Simulation summary

[DFT (LDA)] tetragonal NiSi3P4 (I-42m, no. 121), -4.5% biaxial strain in the (001) plane, other dimensions held: strain energy per atom = 63.53 meV per atom, mean in-plane stress σ∥ (positive = tensile) = -14.85 GPa
[Stillinger-Weber (force field)] wurtzite ZnS (P63mc), +0.8% biaxial strain in the (0001) plane: strain energy per atom = 0.732 meV per atom, mean in-plane stress σ∥ (positive = tensile) = 0.736 GPa
[MACE-MPA-0 (machine-learned potential)] B2 YZn, +3% uniaxial strain along [001]: strain energy per atom = 3.408 meV per atom, axial stress under uniaxial loading (tensile positive) = 1.523 GPa
[GFN1-xTB (tight binding)] zinc-blende AlAs (F-43m), +4.5% uniaxial strain along [001]: strain energy per atom = 7.077 meV per atom, axial stress under uniaxial loading (tensile positive) = 2.489 GPa
[GFN1-xTB (tight binding)] rock-salt lead(II) selenide (Fm-3m, no. 225), -0.5% biaxial strain in the (111) plane: strain energy per atom = 0.339 meV per atom, mean in-plane stress σ∥ (positive = tensile) = -0.434 GPa
[EAM (force field)] hexagonal close-packed magnesium metal, +3% biaxial strain in the (10-10) plane: strain energy per atom = 8.743 meV per atom, mean in-plane stress σ∥ (positive = tensile) = 1.991 GPa
[DFT (LDA)] trigonal H2CdO2 (P-3m1, no. 164), -2.4% biaxial strain in the (0001) plane: strain energy per atom = 6.109 meV per atom, mean in-plane stress σ∥ (positive = tensile) = -4.142 GPa
[PBE+D3(BJ)] CdZnS2 (P-4m2), -1.2% biaxial strain in the (001) plane: strain energy per atom = 1.284 meV per atom, mean in-plane stress σ∥ (positive = tensile) = -0.725 GPa
[DFT (LDA)] cadmium telluride (CdTe), +2% biaxial strain in the (001) plane: strain energy per atom = 3.510 meV per atom, mean in-plane stress σ∥ (positive = tensile) = 0.852 GPa
[GFN1-xTB (tight binding)] bulk Janus 2H-MoSSe, +1% biaxial strain in the (0001) plane (remark: doubtful: it relaxed to a cell whose proportions differ from the given one's by over 8%): strain energy per atom = 1.979 meV per atom, mean in-plane stress σ∥ (positive = tensile) = 1.643 GPa
[SevenNet-l3i5 (machine-learned potential)] fluorite cerium dioxide, +1.5% biaxial strain in the (001) plane: strain energy per atom = 6.625 meV per atom, mean in-plane stress σ∥ (positive = tensile) = 5.108 GPa
[PET-MAD-S 1.6 (machine-learned potential)] hexagonal LaAuGe (P6_3mc, no. 186), +1.5% biaxial strain in the (0001) plane, other dimensions held (remark: doubtful): strain energy per atom = 6.400 meV per atom, mean in-plane stress σ∥ (positive = tensile) = 2.745 GPa
[PET-OMat-S (machine-learned potential)] B2AsSb (P-4m2), +3% biaxial strain in the (100) plane: strain energy per atom = 22.83 meV per atom, mean in-plane stress σ∥ (positive = tensile) = 7.244 GPa
[MACE-MPA-0 (machine-learned potential)] tetragonal lanthanum dicarbide (I4/mmm, no. 139), +2% uniaxial strain along [110]: strain energy per atom = 3.124 meV per atom, axial stress under uniaxial loading (tensile positive) = 2.833 GPa
[MEAM (force field)] 3C-silicon carbide, -3.6% biaxial strain in the (001) plane: strain energy per atom = 38.52 meV per atom, mean in-plane stress σ∥ (positive = tensile) = -17.20 GPa
[DFT-PBE] rhombohedral ScInN2 (R3m, no. 160), +2.25% uniaxial strain along [11-20], other dimensions held: strain energy per atom = 4.846 meV per atom, axial stress under uniaxial loading (tensile positive) = 4.640 GPa